Computed values

According to r2SCAN, Cu$_{2}$S$_{2}$Sr in #139 has an enthalpy of formation of -1.1 eV/atom.
According to r2SCAN, tetragonal silicon disulfide in #122 has an enthalpy of formation of -0.8 eV/atom. In the lab, SiS2 (Ibam) shows a formation enthalpy of -250.6 kJ/mol (298 K).
At the PBE level, KO$_{6}$ScZr$_{2}$ in #121 shows an enthalpy of formation of -3.0 eV/atom.
At the LDA level, C$_{2}$Ge$_{2}$Si$_{3}$Sn in #160 shows an enthalpy of formation of 0.2 eV/atom.
According to PBE, Au$_{5}$B$_{2}$Mg$_{2}$V in #127 has an enthalpy of formation of 0.1 eV/atom.
According to MACE-MPA-0 (machine-learned potential), InNZr$_{2}$ MAX phase has an enthalpy of formation of -1.1 eV/atom.
According to PBEsol, AuCr$_{2}$GaO$_{4}$ in #12 (remark: not the ground state) has an enthalpy of formation of -1.4 eV/atom.
According to PBE, Ni$_{4}$YZn in #65 (remark: doubtful: it includes the strain energy of another functional's geometry) has an enthalpy of formation of -0.4 eV/atom.